Nb₂Fe₃Zn (R-3m) was studied in r2SCAN + SOC, where its MAE/V equals 1.06 MJ/m³ and its magnetic anisotropy energy (MAE) equals 0.18 meV per magnetic atom.